Computed values

1. CH adsorbed on Rh(111) with an N precoverage of 4.0 nm⁻², slab area 1.01 × 10⁻¹⁴ cm² per cell: rev-vdW-DF2 minimum adsorbate–surface C–Rh distance 1.97 Å, d(C–H) in the adsorbate 1.10 Å